At the OFR2 level, Al substituting for B in Fe5B2Si in I4/mcm (1 in 8) (remark: doubtful) shows a net spin magnetization integrated over the cell of 39.53 μ_B.
According to r2SCAN, F_i^{0} in tetragonal SrY2F8 in P4/mmm, #123 (33-atom simulation cell) (remark: doubtful) has a net spin magnetization integrated over the cell of 1 μ_B and a maximum site-projected spin moment of 0.723 μ_B.
At the r2SCAN+D3(BJ) level, Ti substituting for Sc in Sc2S2Se in Immm (1 in 18) shows a net spin magnetization integrated over the cell of 1 μ_B and a maximum site-projected spin moment of 0.788 μ_B.
According to r2SCAN, Hg_Al in orthorhombic K2H2AlOF5 in Cmcm, #63 (1/4 substitution) has a net spin magnetization integrated over the cell of 1 μ_B and a maximum site-projected spin moment of 0.344 μ_B.
At the LDA level, Ta_W (site 1 of 3) in hexagonal tungsten(IV) selenide (WSe2) in P-6m2, #187 (1/12 substitution) (remark: doubtful) shows a net spin magnetization integrated over the cell of 0.045 μ_B and a maximum site-projected spin moment of 0.009 μ_B.
According to PBEsol+D3(BJ), a neutral H interstitial in BrCl in Cmcm (32-atom cell) has a net spin magnetization integrated over the cell of 1.002 μ_B and a maximum site-projected spin moment of 0.194 μ_B.
According to vdW-DF-C09, V_Nb^{0} (site 2 of 2) in monoclinic MgZrNb2O8 in P2, #3 (48-atom simulation cell) has a net spin magnetization integrated over the cell of 5 μ_B and a maximum site-projected spin moment of 1.177 μ_B.
According to LDA, Mn_Ta in monoclinic tantalum tetratelluride (TaTe4) in C2/c, #15 (1/6 substitution) (remark: doubtful: the moment doesn't fit the electron count, so bands are partly filled on this k-mesh) has a net spin magnetization integrated over the cell of 3.41 μ_B and a maximum site-projected spin moment of 3.296 μ_B.
At the r2SCAN level, V_Mg^{0} (next to 10 Mg and 2 Mn) in hexagonal Mg14MnGa in P-6m2, #187 (48-atom simulation cell) (remark: doubtful) shows a net spin magnetization integrated over the cell of 12.59 μ_B.
According to PBEsol, Cr_Au in auricupride (AuCu3) (1/8 substitution) (remark: doubtful) has a net spin magnetization integrated over the cell of 3.389 μ_B.
At the PBEsol level, a neutral vanadium-on-Pt antisite defect (site 5 of 5) in tetragonal TaVPt14 in P4/mmm, #123 (32-atom simulation cell) (remark: doubtful) shows a net spin magnetization integrated over the cell of 0.396 μ_B.
According to GAM, As_Mg^{0} in tetragonal CsMg2Zn2As3 in P-4m2, #115 (32-atom simulation cell) (remark: doubtful) has a net spin magnetization integrated over the cell of 0.264 μ_B and a maximum site-projected spin moment of 0.056 μ_B.
According to TPSS, Sr_i^{0} in tetragonal strontium metatantalate (SrTa2O6) in P4/mmm, #123 (36-atom simulation cell) (remark: doubtful) has a net spin magnetization integrated over the cell of 0.209 μ_B and a maximum site-projected spin moment of 0.020 μ_B.
According to r2SCAN, In_V in orthorhombic CaV2O5 in Pmmn, #59 (1/8 substitution) (remark: not the ground state) has a net spin magnetization integrated over the cell of 6 μ_B and a maximum site-projected spin moment of 0.777 μ_B.
At the r2SCAN+rVV10 level, Sn_Sb in rhombohedral La3Mn2Sb3O14 in R-3m, #166 (1/6 substitution) shows a net spin magnetization integrated over the cell of 19 μ_B and a maximum site-projected spin moment of 4.242 μ_B.
According to PBEsol, In_Mn (site 2 of 2) in triclinic manganese antimony telluride (MnSb2Te4) in P-1, #2 (1/4 substitution) (remark: not the ground state; doubtful: the moment doesn't fit the electron count, so bands are partly filled on this k-mesh) has a net spin magnetization integrated over the cell of 14.45 μ_B and a maximum site-projected spin moment of 4.171 μ_B.
At the PBEsol level, Cu_i^{0} in trigonal CdZn5SeTe5 in P3m1, #156 (36-atom simulation cell) (remark: doubtful) shows a net spin magnetization integrated over the cell of 0.342 μ_B and a maximum site-projected spin moment of 0.037 μ_B.
According to LDA, Si_P in trigonal SnP2O6F2 in P-3, #147 (1/6 substitution) has a net spin magnetization integrated over the cell of 1.001 μ_B and a maximum site-projected spin moment of 0.164 μ_B.
At the HSE06 level, Cl substituting for O (next to 6 Ba) in Ba3NiO4 in R-3c (1 in 16) shows a net spin magnetization integrated over the cell of 7 μ_B.
At the HSE06 level, Ag_Pt in cooperite (platinum monosulfide) (1/16 substitution) (remark: doubtful) shows a net spin magnetization integrated over the cell of 0.999 μ_B.
According to HSE06, Cd substituting for In (site 2 of 2) in TlInBr3 in R3 (1 in 6) (remark: doubtful) has a net spin magnetization integrated over the cell of 0.500 μ_B and a maximum site-projected spin moment of 0.183 μ_B.
At the PBEsol+U level, rhombohedral Zn4In4PO9 in R3m, #160 (middle pair) shows a net spin magnetization integrated over the cell of 1.997 μ_B and a maximum site-projected spin moment of 0.319 μ_B.
At the r2SCAN level, Pb_Al in rhombohedral KAg2AlF6 in R-3, #148 (1/4 substitution) shows a net spin magnetization integrated over the cell of 1 μ_B and a maximum site-projected spin moment of 0.164 μ_B.
According to PBEsol, Cl_S (site 1 of 2) in monoclinic MgCu2SiS3Se in Cm, #8 (1/15 substitution) (remark: doubtful: it relaxed to a cell whose proportions differ from the given one's by over 8%) has a net spin magnetization integrated over the cell of 1 μ_B and a maximum site-projected spin moment of 0.218 μ_B.